DFT results

- orthorhombic ReO2: HSE computed direct band gap 1.49 eV